[Ti(H3SiO4)(OH)2(H2O)3]+ in aqueous media, distorted octahedral, singlet, ligand bound by 1 O, protonated at O ×3; ligand, in any protonation state: silicate by ωB97M-V/SMD//B3LYP-D4 with no outer waters -> Ti–O(ligand) Wiberg bond index 0.90, WBI_min(Ti–OH) 1.02, maximum Ti–OH Wiberg bond index 1.06, smallest WBI between Ti and a coordinated water molecule 0.27, largest Wiberg index between titanium and any aqua ligand 0.31